Calculated properties

Compound & Theory & Remark & Electron barrier [eV] & Hole barrier [eV] \\
\hline
ScRh on c-BN(001) & r2SCAN with HSE06 band edges & this method failed its lab check & 3.23 & 2.56 \\
P-3m1 HfTe2(0001) on I-42d ZnSnAs2(110) & r2SCAN+rVV10 with HSE06 band edges & this method failed a lab check: a barrier's change between two metals on one substrate & 0.52 & 0.13 \\
RhSi on Si(001), with segregated Te & r2SCAN with HSE06 band edges & this method failed its lab check & 0.55 & 0.57 \\
YSn$_3$ on GaN(0001) & r2SCAN with HSE06 band edges & this method failed its lab check & 1.24 & 1.91 \\
IrGa on AlGaN$_2$(000-1) & r2SCAN with HSE06 band edges & this method failed its lab check & 2.32 & 1.86 \\
BaSi on Si(111) & r2SCAN with HSE06 band edges & this method failed its lab check & 0.55 & 0.57 \\
Sb on BAs(001) & r2SCAN with HSE06 band edges & this method failed a lab check: a barrier's change between two contacts on one III–V crystal; this method failed a lab check: a barrier's change between two nitrides or other such compounds on Si or Ge & 1.63 & 0.13 \\
PtSi on Si(110), with segregated In & r2SCAN with HSE06 band edges & this method failed its lab check & 0.66 & 0.46 \\
NiP on 3C-SiC(001) & r2SCAN with HSE06 band edges & this method failed its lab check & 0.29 & 1.93 \\
NbPd$_3$(001) contact to Hg$_2$GeSe$_4$(001) & r2SCAN+rVV10 with HSE06 band edges & this method failed a lab check: a barrier's change between two metals on one substrate & 0.34 & 0.78 \\
RuO$_2$(100) contact to InS(100) & r2SCAN+rVV10 with HSE06 band edges & this method failed a lab check: a barrier's change between two metals on one substrate & 0.30 & 1.58 \\
Zr(0001) contact to AgYTe$_2$(100) & r2SCAN+rVV10 with HSE06 band edges & this method failed a lab check: a barrier's change between two metals on one substrate & 0.92 & 0.51 \\
NbTe$_2$ on Si(110) & r2SCAN with HSE06 band edges & this method failed its lab check & 0.59 & 0.53 \\
HoTl(111) contact to Mg$_4$Ta$_2$O$_9$(0001) & r2SCAN+rVV10 with HSE06 band edges & this method failed a lab check: a barrier's change between two metals on one substrate; 4f levels left out & 0.58 & 5.30 \\
Sc$_{0.6}$Mg$_{0.4}$O$_{1.3}$/InGaSb$_2$ & r2SCAN with hybrid band edges & a learned potential made the glass; this method failed its lab check & 3.097 & 2.835 \\
Sr on Ge(110) & r2SCAN with HSE06 band edges & - & 0.70 & -0.05 \\